Calculated properties

amorphous InGaZnO₄ quenched at 270 K/ps, O atom (bonded to 3 In and 1 Ga; 2.55 Å from the defect) at interstitial H (charge -1; as a hydroxyl; nearest metals Zn at 2.3 Å, In at 2.5 Å, In at 2.6 Å, In at 2.7 Å and In at 2.9 Å) by r²SCAN (remark: such values missed their lab check; a learned potential made the glass; metals trap two of the electrons, and in HSE06 such forms are almost never as stable as charge +1) => ¹⁷O quadrupolar coupling constant C_Q 3.71 MHz, quadrupolar asymmetry 0.89